crystal	symmetry	theory	remark	result
Co5O8	C2	r2SCAN+U	-	density 5.45 g/cm³; energy above competing phases 98 meV/atom
HfTa$_{2}$CAs	Cmcm	r2SCAN	-	density 13.82 g/cm³; energy above competing phases 172 meV/atom; cohesive energy 7.26 eV/atom; states at Fermi level 0.47 per eV per atom
cesium hexafluorophosphate	R$\bar{3}$	r2SCAN	-	volume 16.1 Å³/atom
PtBe$_{2}$	Fddd	the RPA on formation and cohesion (on PBEsol's orbitals)	-	formation energy by the RPA -0.67 eV per atom
MnSbF$_{8}$	P2$_{1}$	r2SCAN	the magnetic order is undecided	largest atomic moment 3.11 μB; magnetisation 0.30 T; lead of parallel spins over the best other order 0.0 meV per magnetic atom
Rb$_{2}$LiAuI$_{6}$	I4/mmm	r2SCAN+rVV10	-	theoretical band gap 0.71 eV
VSCl	Pmmn	r2SCAN+rVV10	-	density 3.27 g/cm³; cohesive energy 4.50 eV/atom
Mn$_{4}$SnTe$_{2}$	P4/nmm	r2SCAN+rVV10	-	theoretical band gap 0.59 eV
W3Te2S15	P1	r2SCAN+rVV10	-	volume 24.9 Å³/atom
ThCu$_{2}$Ge$_{2}$	I4/mmm	r2SCAN	-	magnetic moment 0.00 μB/atom
K$_{2}$HgIn$_{2}$O$_{5}$	P$\bar{1}$	r2SCAN	-	bulk modulus 65 GPa
Na$_{2}$LiCuF$_{6}$	Fm$\bar{3}$m	r2SCAN	-	largest atomic moment 1.23 μB; magnetisation 0.00 T; lead of parallel spins over the best other order -7.1 meV per magnetic atom
TlCr$_{5}$Te$_{2}$Se$_{6}$	C2/m	PBE	-	volume 23.0 Å³/atom
NaScP$_{2}$Se$_{6}$	P$\bar{3}$1c	G0W0 with the Bethe-Salpeter equation (from r2SCAN)	-	theoretical optical gap by G0W0 and the Bethe-Salpeter equation 3.11 eV; energy of the lowest direct exciton by G0W0 and the Bethe-Salpeter equation 3.12 eV; theoretical binding energy of the exciton that the optical gap counts 0.48 eV
Cs2KGdI6	P21/c	PBE	-	formation energy -1.54 eV/atom
MoTcFeB$_{2}$	Cmmm	r2SCAN	-	energy above competing phases -4 meV/atom; states at Fermi level 0.38 per eV per atom